CdSrPF (space group P4/nmm, #129)
functional: r2SCAN shifted to the HSE06 gap
index of refraction at 589 nm for light polarized perpendicular to the c-axis: 3.17
index of refraction along c at a wavelength of 589 nm: 2.77

CoYb2BaO5 (space group Pnma, #62)
functional: r2SCAN+U shifted to the HSE06 gap
index of refraction along a at a wavelength of 589 nm: 2.16
refractive index nb at 589 nm: 2.14
index of refraction along c at a wavelength of 589 nm: 2.03

CeCaTl2S4 (space group P2/m, #10)
functional: r2SCAN+rVV10 shifted to the HSE06 gap
real part of the refractive index at 589 nm with the electric field 32° off the a axis: 2.88
refractive index nb at 589 nm: 2.92
n (λ = 589 nm, E at 15° to c): 3.20

C12H18N2S4 (space group P21/c, #14)
functional: r2SCAN+rVV10 shifted to the HSE06 gap
real part of the refractive index at 589 nm with the electric field 46° off the a axis: 1.68
refractive index nb at 589 nm: 1.91
n (λ = 589 nm, E at 16° to c): 1.98

TlSb4F13 (space group I-4)
functional: r2SCAN shifted to the HSE06 gap
index of refraction at 589 nm for light polarized perpendicular to the c-axis: 1.71
index of refraction along c at a wavelength of 589 nm: 1.74

C12H16B2Mg (space group P21/c, #14)
functional: r2SCAN+rVV10 shifted to the HSE06 gap
refractive index nb at 589 nm: 1.73
n (λ = 589 nm, E at 16° to c): 1.76
real part of the refractive index at 589 nm with the electric field 27° off the a axis: 1.88

C6H13NO3 (space group P-1, #2)
functional: r2SCAN+rVV10 shifted to the HSE06 gap
n (λ = 589 nm, E at 44° to c): 1.53
RI at 589 nm (vibration direction 44° from b): 1.57
real part of the refractive index at 589 nm with the electric field 45° off the a axis: 1.62

AcMgOsO6 (space group P312)
functional: r2SCAN shifted to the HSE06 gap
index of refraction at 589 nm for light polarized perpendicular to the c-axis: 1.06
index of refraction along c at a wavelength of 589 nm: 2.63

SnTiSr2O6 (space group C2/m, #12)
functional: r2SCAN shifted to the HSE06 gap
refractive index nb at 589 nm: 2.08
index of refraction at 589 nm approximately perpendicular to the bc-plane: 2.09
n (λ = 589 nm, E at 6° to c): 2.10

InRbI3 (space group P-1, #2)
functional: r2SCAN+rVV10 shifted to the HSE06 gap
RI at 589 nm (vibration direction 16° from b): 2.07
n (λ = 589 nm, E at 36° to c): 2.10
n (λ = 589 nm, E at 54° to c): 2.16

NiTe4O12 (space group P1, #1)
functional: r2SCAN+U shifted to the HSE06 gap
RI at 589 nm (vibration direction 46° from b): 2.49
real part of the refractive index at 589 nm with the electric field 20° off the a axis: 2.57
n (λ = 589 nm, E at 35° to c): 3.01

CrBrCl2 (space group C2/m, #12)
functional: r2SCAN+U+rVV10 shifted to the HSE06 gap
n (λ = 589 nm, E at 11° to c): 2.05
real part of the refractive index at 589 nm with the electric field 28° off the a axis: 2.16
refractive index nb at 589 nm: 2.21

BaMo2TeO9 (space group P21)
functional: r2SCAN shifted to the HSE06 gap
n (λ = 589 nm, E at 37° to c): 2.16
real part of the refractive index at 589 nm with the electric field 37° off the a axis: 2.28
refractive index nb at 589 nm: 2.30

ZrK2Br2Cl4 (space group C2/m, #12)
functional: r2SCAN+rVV10 shifted to the HSE06 gap
n (λ = 589 nm, E at 11° to c): 1.84
refractive index nb at 589 nm: 1.84
real part of the refractive index at 589 nm with the electric field 46° off the a axis: 1.91

C16H13CuIN2P (space group P-1, #2)
functional: r2SCAN+rVV10 shifted to the HSE06 gap
RI at 589 nm (vibration direction 42° from b): 1.91
real part of the refractive index at 589 nm with the electric field 34° off the a axis: 2.02
n (λ = 589 nm, E at 29° to c): 2.08

Ba3Yb2O5Cl2 (space group I4/mmm)
functional: r2SCAN shifted to the HSE06 gap
index of refraction at 589 nm for light polarized perpendicular to the c-axis: 1.78
index of refraction along c at a wavelength of 589 nm: 1.77

Pb2CsO4 (space group R3m, #160)
functional: r2SCAN shifted to the HSE06 gap
index of refraction at 589 nm for light polarized perpendicular to the c-axis: 2.16
index of refraction along c at a wavelength of 589 nm: 2.14

C4H8ClLiO2 (space group P212121, #19)
functional: r2SCAN+rVV10 shifted to the HSE06 gap
index of refraction along a at a wavelength of 589 nm: 1.59
refractive index nb at 589 nm: 1.56
index of refraction along c at a wavelength of 589 nm: 1.56

Cu2Ho2O5 (space group Pna21, #33)
functional: r2SCAN shifted to the HSE06 gap
index of refraction along a at a wavelength of 589 nm: 2.06
refractive index nb at 589 nm: 1.96
index of refraction along c at a wavelength of 589 nm: 2.04

ZrMgN2 (space group I41/amd, #141)
functional: r2SCAN shifted to the HSE06 gap
index of refraction at 589 nm for light polarized perpendicular to the c-axis: 2.96
index of refraction along c at a wavelength of 589 nm: 2.87

V8Tl2O21 (space group C2/m, #12)
functional: r2SCAN shifted to the HSE06 gap
real part of the refractive index at 589 nm with the electric field 13° off the a axis: 2.44
n (λ = 589 nm, E at 13° to c): 2.51
refractive index nb at 589 nm: 2.69

VOF (space group Ama2)
functional: r2SCAN+U shifted to the HSE06 gap
index of refraction along a at a wavelength of 589 nm: 2.42
refractive index nb at 589 nm: 2.42
index of refraction along c at a wavelength of 589 nm: 2.32

NbSr2O3N (space group Cmcm, #63)
functional: r2SCAN shifted to the HSE06 gap
index of refraction along a at a wavelength of 589 nm: 2.21
refractive index nb at 589 nm: 2.46
index of refraction along c at a wavelength of 589 nm: 2.32

Np2NaK3Se6 (space group C2/m, #12)
functional: r2SCAN+rVV10 shifted to the HSE06 gap
index of refraction at 589 nm for light polarized perpendicular to the ab-plane: 2.26
RI at 589 nm (vibration direction 21° from b): 2.50
real part of the refractive index at 589 nm with the electric field 21° off the a axis: 2.53